Simulation summary

| crystal | space group | system | method | remark | highest-frequency Γ mode without LO–TO splitting [cm-1] |
|---|---|---|---|---|---|
| As2 Ga3 P1 | Imm2, No. 44 | uniaxial strain ∥ [001]: -1.5% | GFN1-xTB (tight binding) | without LO-TO splitting | 310 |